At the HSE06 level, hexagonal Y2PdAs2(10-10) surface (#186) (t_film = 11.0 Å) shows a calculated band gap of 0.00 eV. At the PBEsol+U level, orthorhombic Na2CuAs (#63) shows a calculated band gap of 0.95 eV. According to HSE06, triclinic K2Mg2CuAgSe4 (#2) has a calculated band gap of 3.16 eV. According to r²SCAN+SOC, trigonal PtAgBi2 (#164) has a calculated band gap of 0.00 eV. According to r²SCAN+rVV10, monoclinic Ni2Cu(001) surface (#15) (t_film = 8.1 Å) has a calculated band gap of 0.00 eV. At the r²SCAN+rVV10 level, rhombohedral CoOsF6 (#148) (remark: doubtful: the run may have ended in a false, metastable or unconverged electronic or spin state) shows a calculated band gap of 0.00 eV. At the HSE06 level, monoclinic Pb4CdTe5 (#12) shows a calculated band gap of 0.91 eV. At the r²SCAN+SOC level, orthorhombic Pd3Au4 (#71) shows a calculated band gap of 0.00 eV. According to DD-r²SCANH, orthorhombic Cs4CuBr3 (#65) has a calculated band gap of 3.97 eV. At the r2SCAN level, tetragonal Cs2FeF4 (#139) shows a calculated band gap of 1.10 eV. At the HSE06 level, orthorhombic Ca4TeSF4 (#65) shows a calculated band gap of 3.27 eV. According to OFR2, cubic CrRuIrGa (#216) (remark: not the ground state) has a calculated band gap of 0.00 eV. According to r2SCAN, tetragonal Ti3TaCoAl5(110) surface (#99) (t_film = 4.0 Å) has a calculated band gap of 0.00 eV. At the r2SCAN level, a (110) film of Pd2Au8Ag (~8 Å thick, indexed on the ordered crystal's axes, outermost Au replaced by Hg) shows a calculated band gap of 0.00 eV. According to PBEsol+DMFT, tetragonal Ti2CrGa2 (#127) has a calculated band gap of 0.00 eV. At the r2SCAN level, monoclinic Ga2NP(010) surface (#8) (t_film = 3.5 Å) shows a calculated band gap of 2.77 eV.